Calculated properties

Compound  System  Theory  Remark  Result
α-cristobalite SiO2(101) with 4.9 single silanols per nm²  reaction O-SiH(NMe2)2* + H2O → O-Si(NMe2)2(OH)* + H2 (co-reactant's ligand exchange; following O-H* + SiH(NMe2)3 → O-SiH(NMe2)2* + HNMe2; the grafted Si is bonded to one O of the surface), 1.63 nm² cell  transition-state theory on HSE06-D3(BJ)//r2SCAN+rVV10  r2SCAN+rVV10 missed its lab check on barriers; a higher saddle may lie on the way  common logarithm of the rate coefficient in s⁻¹ for reaction from the adsorbed state at T = 300 °C -2.4; common logarithm of the rate coefficient in s⁻¹ for reaction from the adsorbed state at T = 400 °C -0.3
Si0.5Ge0.5 (100) (2x1, H termination, 1 H/dimer atom)  reaction Si-H* + AlCl3 → Si-AlCl2* + HCl (ligand exchange on a hydrogen-ended surface), 1.22 nm² cell  transition-state theory on ωB97M-V//r2SCAN+rVV10 with a CCSD(T) cluster correction  not checked against measurements; one random arrangement of the alloy; the products lie above the transition state  log10 of the rate coefficient in s⁻¹ for crossing the barrier out of the adsorbed state at 300 °C -1.3; log10 of the rate coefficient in s⁻¹ for crossing the barrier out of the adsorbed state at 400 °C 0.8
clean Ge(001)-(2×1) apart from the reaction site  reaction CH2CH(CH3)2* → H* + CH2C(CH3)2(g) (β-hydride elimination; the group's β H atom goes to a surface Ge atom that is two bonds from its site) at the two atoms of one dimer (Ge-CH2CH(CH3)2 and Ge-H), 2.56 nm² cell  transition-state theory on rev-vdW-DF2//r2SCAN+rVV10  not checked against measurements; the products lie above the transition state  base-10 logarithm of the barrier-crossing rate constant in s⁻¹ at 300 °C 2.6; base-10 logarithm of the barrier-crossing rate constant in s⁻¹ at 400 °C 4.2; base-10 logarithm of the barrier-crossing rate constant in s⁻¹ at 500 °C 5.4
a-Si3N4 (NH2 areal density = 4.3 nm⁻², NH areal density = 4.3 nm⁻²)  etch step (*N)2SiF2 + HF(g) + H2O(g) → (*N)SiF3 + *NH + H2O(g) (HF breaking the Si-N back bond, with H2O as the proton's relay; once the site has reacted with 1 HF), at the Si that starts bonded to F at 1.59, F at 1.60, N at 1.71 and N at 1.73 Å, whose 1.71 Å bond breaks, 1.16 nm² cell  transition-state theory on HSE06-D3(BJ)//r2SCAN+rVV10  r2SCAN+rVV10 missed its lab check on barriers; a proton is already shared or passed in the adsorbed state; its edge-sharing tetrahedra may be unusually reactive; one patch of a glass that a learned potential made; one site of one small amorphous model; the surface is metastable, as it has a lower form  common logarithm of the rate coefficient in s⁻¹ for crossing the barrier from the adsorbed state at 25 °C -11.3; common logarithm of the rate coefficient in s⁻¹ for crossing the barrier from the adsorbed state at 250 °C -1.1; common logarithm of the rate coefficient in s⁻¹ for crossing the barrier from the adsorbed state at 600 °C 4.4